| crystal | space group | case | method | result |
|---|---|---|---|---|
| anti-CdI2-type Ti₂O | No. 164 | point defect S_O, 1 of 9 replaced | r2SCAN+rVV10 | density of states within about 0.4 eV of the Fermi energy 0.392 states/eV per atom |
| orthorhombic LuScS₂Br₂ | No. 25 | - | r²SCAN | conduction-band effective mass 1.70 mₑ |